Ag2MgPb [P63/mmc] / WC+SOC / density of states within about 0.2 eV of the Fermi level: 0.266 states/eV per atom
AlB2 [P6/mmm] / DFT-PBE / density of states within about 0.2 eV of the Fermi level: 0.126 states/eV per atom